1. Ga4InN6Y (Cm, no. 8), under biaxial strain of +3.6% in the (010) plane, other dimensions fixed: HSE06@PBE computed bandgap energy 2.01 eV
2. GeBiSb3Te7 (P3m1), +1% biaxial strain in the (0001) plane: HSE06@PBE (remark: doubtful: the step to a band edge, which was taken from another method's bands, may not hold here) computed bandgap energy 0.30 eV
3. AlGe2O6Ta (P4/mmm, no. 123): HSE06@PBE computed bandgap energy 2.40 eV
4. ScInN2 (R-3m), -1% biaxial strain in the (10-10) plane: LAK computed bandgap energy 2.50 eV
5. Hg3MgO4 (P3m1, no. 156): r2SCANh computed bandgap energy 0.00 eV
6. BaCCd2Te (P3m1, no. 156): vdW-DF-C09 (remark: doubtful: the gap is so narrow that the bands may be crossed or inverted) computed bandgap energy 0.12 eV
7. AlGa2InO6 (R3, no. 146), shear strain of +3.38% between the [0001] and [11-20] directions: SCAN computed bandgap energy 3.26 eV
8. Co3Al2GeO8 (Imm2): r²SCAN (remark: doubtful: so small a gap may close between the k-points) computed bandgap energy 0.07 eV
9. HfO2 (P4_2/nmc, no. 137), under biaxial strain of +2% in the (001) plane, other dimensions fixed: GW (G₀W₀@PBE) computed bandgap energy 5.77 eV [experiment: unstrained HfO2 (phase not stated): band gap 5.9 eV]
10. Bi2GeSTe3, 2D sheet, in-plane uniaxial ε = +4.5%, ⊥ shortest lattice translation: HSE (remark: doubtful: the step to a band edge, which was taken from another method's bands, may not hold here) computed bandgap energy 0.27 eV
11. CoW15 (Pm-3m, no. 221): r²SCAN computed bandgap energy 0.00 eV
12. stannite Cu2ZnGeSe4 (I-42m), +2% biaxial strain in the (001) plane: LDA computed bandgap energy 0.00 eV [experiment: unstrained Cu2ZnGeSe4 (phase not stated): band gap 1.63 eV (direct)]
13. AsBiLi2O6 (R3, no. 146): r2SCAN+rVV10 computed bandgap energy 2.22 eV
14. Ta5W3 (P2/m, no. 10), shear strain of +1.5% between the [001] and [010] directions: GGA-PBE computed bandgap energy 0.00 eV
15. CaPbO3 (I4/mcm): HSE06@PBE computed bandgap energy 0.96 eV
16. L11 NiCu (R-3m): LDA (VWN) computed bandgap energy 0.00 eV
17. GeSi3O8 (C2), -0.8% uniaxial strain along [010]: HSE06@PBE computed bandgap energy 6.84 eV
18. ClLi (P6_3mc, no. 186): PBE0 computed bandgap energy 8.03 eV [experiment: ClLi (rock-salt, Fm-3m): band gap 9.5 eV (approximate)]
19. CN5Nb3Ta3 (Cm, no. 8): GGA-PBEsol computed bandgap energy 0.00 eV
20. O6Sc2SrZr (P4/mmm, no. 123): PBE0 computed bandgap energy 3.29 eV
21. CsGaS2-mC16: GGA-PBE computed bandgap energy 3.00 eV
22. Li7NbO6 (R3): HSEsol computed bandgap energy 5.23 eV
23. Cd3SeTe2 (Imm2), +0.75% biaxial strain in the (010) plane: HSE06@PBE computed bandgap energy 1.21 eV
24. spinel MgGa2O4 (Fd-3m): SCAN computed bandgap energy 4.01 eV